DFT results

* monolayer GaTe on NbS2: r2SCAN+rVV10 with HSE06 band edges (remark: this method failed a lab check: a barrier's change between two contacts, against spectra) n-type Schottky barrier height 1.76 eV, p-type Schottky barrier height 0.362 eV
* TaN(10-10) [P-6m2] contact to GeTe(100) [Fm-3m]: r2SCAN+rVV10 with HSE06 band edges (remark: this method failed a lab check: a barrier's change between two metals on one substrate) n-type Schottky barrier height 0.65 eV, p-type Schottky barrier height -0.36 eV
* ZrSiSe(001) [P4/nmm] contact to Y3TaO7(010) [C222_1]: r2SCAN+rVV10 with HSE06 band edges (remark: this method failed a lab check: a barrier's change between two metals on one substrate) n-type Schottky barrier height 2.36 eV, p-type Schottky barrier height 2.71 eV
* Pd(001)/zinc blende-type BN(110): r2SCAN+rVV10 with HSE06 band edges n-type Schottky barrier height 3.18 eV